DFT results

formula, space group, system, theory, remark, result
Cd (cadmium metal), P6₃/mmc, "cleavage fracture on (101̄0) planes, cleaved between atomic layers spaced 1.71 Å apart", DFT-r2SCAN, -, decohesion stress at 1.05 Å opening without atomic relaxation 6.52 GPa; decohesion stress at 1.4 Å opening without atomic relaxation 4.43 GPa; decohesion stress at 1.9 Å opening without atomic relaxation 2.56 GPa; decohesion stress at 2.6 Å opening without atomic relaxation 1.23 GPa; decohesion stress at 3.6 Å opening without atomic relaxation 0.38 GPa
Ru (ruthenium metal), P6₃/mmc, "decohesion at a (0001) layer of gold atoms substituting for ruthenium, Au areal density 3.95 nm⁻², i.e. 1 per 4 in-plane primitive cells, uncharged cell, interlayer spacing 2.13 Å at the cut", DFT-r2SCAN, -, decohesion stress at 0.25 Å opening without atomic relaxation 28.3 GPa; decohesion stress at 0.45 Å opening without atomic relaxation 33.7 GPa; decohesion stress at 0.51 Å opening without atomic relaxation 34.0 GPa; decohesion stress at 0.65 Å opening without atomic relaxation 33.1 GPa; decohesion stress at 0.9 Å opening without atomic relaxation 28.6 GPa; decohesion stress at 1.4 Å opening without atomic relaxation 17.4 GPa
ZnCu, Pm3̄m, "cleavage fracture on (111) planes, cleaved between atomic layers 0.84 Å apart, one surface Zn-terminated and the other Cu-terminated", DFT-r2SCAN, -, decohesion stress at 1.4 Å opening without atomic relaxation 13.6 GPa; decohesion stress at 1.9 Å opening without atomic relaxation 8.85 GPa; decohesion stress at 2.6 Å opening without atomic relaxation 4.24 GPa; decohesion stress at 3.6 Å opening without atomic relaxation 1.21 GPa
C (carbon), Fd3̄m, "(111) cleavage through a layer of interstitial H, H areal density 9.12 nm⁻², i.e. 1 per 2 in-plane primitive cells, uncharged cell, interlayer spacing 1.54 Å at the cut", DFT-r2SCAN, the guests' form in the crystal is probably only metastable, decohesion stress at 2.2 Å opening without atomic relaxation 2.07 GPa
MoSi₂ (moly disilicide), I4/mmm, "decohesion at a (001) layer of indium atoms substituting for silicon, C11b structure with 2.44 In atoms per nm² (equivalently 1 per 4 2D primitive cells), neutral cell, separation between planes 1.33 Å apart, both cleavage faces terminated by Si", DFT-r2SCAN, -, decohesion stress at 2.2 Å opening without atomic relaxation 5.01 GPa
Rh (metallic rhodium), Fm3̄m, "(111) cleavage through a layer of interstitial C, C areal density 4.0 nm⁻², i.e. 1 per 4 in-plane primitive cells, uncharged cell, interlayer spacing 2.19 Å at the cut", DFT-r2SCAN, r2SCAN probably overstates the clean faces' magnetism, decohesion stress at 2.2 Å opening without atomic relaxation 3.85 GPa
AuCu, P4/mmm, "cleavage fracture on (111) planes, L10 phase, interplanar spacing 2.23 Å at the cut, each face terminated by both Cu and Au", DFT-r2SCAN, -, decohesion stress at 0.15 Å opening without atomic relaxation 10.4 GPa; decohesion stress at 0.3 Å opening without atomic relaxation 15.0 GPa; decohesion stress at 0.45 Å opening without atomic relaxation 16.3 GPa; decohesion stress at 0.6 Å opening without atomic relaxation 15.8 GPa; decohesion stress at 0.8 Å opening without atomic relaxation 13.8 GPa; decohesion stress at 1.05 Å opening without atomic relaxation 11.1 GPa
TiN, Fm-3m, "cleavage through a sheet of Mo on Ti sites in the (100) plane, 2.79 Mo per nm² or 1 per 4 primitive cells of the plane, neutral cell, cut between atomic planes 2.12 Å apart, with Ti and N outermost on both sides", DFT-r2SCAN, -, decohesion stress at 0.25 Å opening without atomic relaxation 30.9 GPa; decohesion stress at 0.37 Å opening without atomic relaxation 33.2 GPa; decohesion stress at 0.45 Å opening without atomic relaxation 32.8 GPa; decohesion stress at 0.65 Å opening without atomic relaxation 28.0 GPa; decohesion stress at 0.9 Å opening without atomic relaxation 19.4 GPa; decohesion stress at 1.4 Å opening without atomic relaxation 7.67 GPa